DFT results

Calculations on a boron atom occupying a carbon lattice site (B_C) (next to 3 Hf and 3 Ta) in V₂HfTa₂C₅ [R3m] (substituted fraction x = 1/20) with r2SCAN+SOC (remark: doubtful) yield an energy of substitution of 0.8 eV.
Calculations on DyAgAu4 [I-4m2] with r2SCAN yield a density of states N(E) averaged over approximately E_F ± 0.4 eV of 1.038 states/eV per atom, a spin polarization near E_F of -57.20 % and a largest local spin magnetic moment μ_spin of 4.552 μ_B.
Calculations on a (100)-oriented surface of KLiZnTe₂ [I4̄m2] (slab thickness = 8.7 Å) with r2SCAN+D3(BJ)-ATM yield a VBM depth below vacuum of 4.6 eV.
Calculations on Bi substituting for Se (4-fold site) in CaY2Se4 [Imma] (1 in 32) with r2SCAN yield a cell parameter a of 8.275 Å, a lattice constant b of 8.334 Å, a length of lattice vector c of 11.58 Å, an average nearest-neighbor distance at the 4-coordinate dopant site of 3.188 Å and a volume change per atom of 0.628 %.
Calculations on a neutral carbon-site vacancy (VC) (site 1 of 2) in C₃N [Cmmm] (32-atom host supercell) with HSE06+D3(BJ) (remark: doubtful: the moment doesn't fit the electron count, so bands are partly filled on this k-mesh) yield a theoretical highest occupied to lowest unoccupied eigenvalue gap of 0.000 eV, a net μ_spin per cell of 1 μ_B and a largest local spin magnetic moment μ_spin of 0.467 μ_B.
With r2SCAN, we obtain for a (110)-oriented surface of Fe₄Co₅ [I4/mmm] (slab thickness = 11.9 Å) an E_vac − E_F of 4.9 eV.
Calculations on ZrSn2S6 [P-31m] with LDA yield a B_0 of 39 GPa.
Calculations on a neutral sulfur-site vacancy (VS) in tavorite LiFeSO₄F (32-atom host supercell) with HISS (remark: doubtful) yield a theoretical largest eigenvalue gap in the neighborhood of the Fermi level of 3.246 eV and a theoretical highest occupied to lowest unoccupied eigenvalue gap of 3.246 eV.